## Ag1 Cu1 Li10 O8 in C2/m, monoclinic
mBJ results
median of the energy distribution of optical transitions: 4.791 eV

## LiCu3TiTe4 in P-43m
MS-B86bl results
median of the energy distribution of optical transitions: 3.463 eV

## stannite Cu2HgGeS4 in I-42m, tetragonal
TASK results
median of the energy distribution of optical transitions: 4.790 eV

## BaAl2O4 (barium monoaluminate) in P21/m, monoclinic
DD-r²SCANH results
median of the energy distribution of optical transitions: 14.76 eV

## Ge3 O8 Si1 in P-4, tetragonal
RS-DDH results
median of the energy distribution of optical transitions: 15.76 eV

## Au1 S3 Th1 Tl1 in Cmcm, orthorhombic
PBE0 results
median of the energy distribution of optical transitions: 6.113 eV

## Ag4 B4 S1 Se6 Te1 in P1, triclinic
evGW0@PBEsol results
median of the energy distribution of optical transitions: 5.492 eV

## Cd4 S3 Te1 in Cm, monoclinic
HSE06 hybrid DFT results
median of the energy distribution of optical transitions: 6.267 eV

## Al1 Cu2 In1 S4 in C2, monoclinic
r2SCAN meta-GGA results
median of the energy distribution of optical transitions: 5.744 eV

## Zn2GeO4 in I-42d
HSE06 hybrid DFT results
median of the energy distribution of optical transitions: 12.19 eV

## H1 N1 Zr1 in P4/nmm, tetragonal
LAK results
median of the energy distribution of optical transitions: 5.858 eV

## zinc-blende scandium mononitride
LAK results
median of the energy distribution of optical transitions: 6.329 eV